Calculated properties

NbTiGe$_4$ (F222, No. 22) / PET-OMat-S (machine-learned potential) / lowest q = 0 optical phonon frequency ν$_{opt}$ (minus sign if imaginary): 97.96 cm^-1